Calculated properties

With DFT (r2SCAN), we obtain for a (100) slab of NiCs2Cl5 (I4mm) (7.2 Å slab) a largest atomic spin magnetic moment of 0.853 μB.
Calculations on Rb2NaHoF6 (Fm-3m) with SCAN+rVV10 yield a largest atomic spin magnetic moment of 3.940 μB.
Calculations on a neutral Mg vacancy in Mg2GeO4 (Pbam) (28-atom cell) with DFT (r2SCAN) (remark: doubtful: this method may have relaxed the cell to another structure than the given one) yield a largest atomic spin magnetic moment of 0.602 μB.
With DFT-PBEsol, we obtain for cobalt substituting for platinum (Co_Pt) in Pt3Yb (Pm-3m) (on 1 of 24 sublattice sites) a largest atomic spin magnetic moment of 1.911 μB.